PBE run on Ir2P in Fm-3m, (111) surface, 12.9 Å film finished: vacuum work function = 5.0 eV
PET-OMAD-S (machine-learned potential) run on HfZr₂N₃ in #164, neutral missing nitrogen atom (v_N) (next to 6 Zr), supercell size: 24 atoms, reference: pure elements finished: formation enthalpy = 3.1 eV
r2SCAN run on PdAu in #129, (100)-oriented surface, 4.3 Å slab finished: N(E) within ~0.2 eV of EF = 0.979 states/eV per atom
rSCAN run on Ca₁₂SiGe₃O₄ in #25 finished: me* = 0.09 m_0
MACE-MPA-0 (machine-learned potential) run on Cu₃AsSe₄ in #121, tin incorporated on the arsenic sublattice (Sn_As), substitution level 1/4 finished: substitution energy = -1.1 eV
r2SCAN run on Zn₂SeTe in #160, neutral missing tellurium atom (v_Te), periodic cell with 28 atoms finished: calculated widest gap in the density of states around EF = 1.664 eV, calculated HOMO-LUMO gap = 1.664 eV [experiment: undoped ZnSe0.5Te0.5 (alloy, F-43m): band gap 2.12 eV]
PBEsol run on Be3Ti in R-3m, V substituting for Ti (20-fold site), 11.1% V finished: N(E) within ~0.4 eV of EF = 0.530 states/eV per atom, spin polarization ratio near the Fermi energy = -5.99 %, net spin magnetization integrated over the cell = 5.17 μB, largest on-site spin moment = 0.603 μB
PBE+D3 run on P-AuBr, biaxially strained by +1.2% in the (001) plane finished: calculated widest gap in the density of states around EF = 1.518 eV, calculated HOMO-LUMO gap = 1.518 eV
rev-vdW-DF2 run on In₂AlP₂Sb in #107 finished: N(E) within ~0.2 eV of EF = 0.349 states/eV per atom
r2SCAN run on NbSi₃C₄ in #160, neutral niobium on the silicon site (Nb_Si) (site 1 of 3), supercell size: 32 atoms, reference: pure elements finished: formation enthalpy = 1.6 eV
revPBE run on PdSe2 in Pa-3, neutral Se vacancy, 24-atom cell, Pd-rich (remark: doubtful: it includes the strain energy of another functional's geometry) finished: formation enthalpy = 0.4 eV
PBEsol+D3(BJ) run on InGaAl₃As₅ in #44, (100)-oriented surface, 6.1 Å slab finished: ionization energy = 5.0 eV
r2SCAN run on Ga₃AlSb₄ in #156, selenium incorporated on the antimony sublattice (Se_Sb) (site 1 of 4), substitution level 1/16 finished: lattice parameter along the a axis = 4.341 Å, c = 14.20 Å, ⟨d⟩ from the doped site to its 4 NNs = 2.630 Å, change in average atomic volume = -0.308 %
PBE run on Ta₅Nb in #10, (100)-oriented surface, 5.7 Å slab (remark: doubtful: it includes the strain energy of another functional's geometry) finished: surface energy per unit area = 2.7 J m⁻²
r2SCAN+D3(BJ) run on Sn₄SiGe₅ in #160, nitrogen incorporated on the germanium sublattice (N_Ge) (next to 3 Ge and 1 Sn), 20% N substitution finished: N(E) within ~0.4 eV of EF = 0.227 states/eV per atom
PBE run on TiMo in #11, (001)-oriented surface, 20.2 Å slab finished: vacuum work function = 3.4 eV
LDA run on AlGa₂N₃ in #42, isolated sheet, 1 ML finished: ionization energy = 5.6 eV
r2SCAN run on HfPtSi in #62, (110)-oriented surface, 8.3 Å slab finished: vacuum work function = 4.1 eV
r2SCAN run on CdF₂, (111) surface slab, ~10 Å thick finished: electron affinity χ = 4.6 eV
PBEsol run on MgCdZn₂O₄ in #156, (112̄0)-oriented surface, 5.0 Å slab finished: ionization energy = 5.9 eV
MS2 run on Zr₂TiPtSi₄ in #6, neutral missing zirconium atom (v_Zr) (14-fold site), periodic cell with 32 atoms (remark: doubtful: the average over energy may be far from the value at the Fermi level itself, and can even change the other way) finished: N(E) within ~0.4 eV of EF = 0.493 states/eV per atom
HSE06+D3(BJ) run on In₃NPAs in #8, (010)-oriented surface, 8.1 Å slab finished: electron affinity χ = 4.0 eV
LDA run on TlInS₂ in #23 finished: calculated band gap = 0.4 eV [experiment: TlInS2 (C2/c): band gap 2.2 eV (indirect)]
PBE run on HfVSi₄ in #38, (010)-oriented surface, 7.1 Å slab finished: surface energy per unit area = 1.6 J m⁻²